{"compound": "WMo", "space_group": "Ama2", "method": "EAM (force field)", "average volume per atom [Å³/atom]": 16.6}